Simulation summary

At the r²SCAN+rVV10 on rescaled r²SCAN geometries level, one F atom captured by the Ru monovacancy in RuTi (Pm$\bar{3}$m, no. 221) (F next to 1 Ru and 4 Ti) (remark: not checked against measurements) shows an interstitial F–vacancy binding energy without zero-point correction (positive = attractive) of 3.65 eV and an energy released when the vacancy captures an interstitial F atom (positive if exothermic, with r²SCAN zero-point correction) of 3.65 eV. At the RPBE on rescaled r²SCAN geometries level, one F atom captured by the Ti monovacancy in TiTaN$_2$ (I4$_1$/amd, no. 141) (F next to 6 N and 2 Ta and 1 Ti) (remark: not checked against measurements; the real crystal is probably full of vacancies, unlike this ideal one) shows an interstitial F–vacancy binding energy without zero-point correction (positive = attractive) of 1.43 eV and an energy released when the vacancy captures an interstitial F atom (positive if exothermic, with r²SCAN zero-point correction) of 1.43 eV.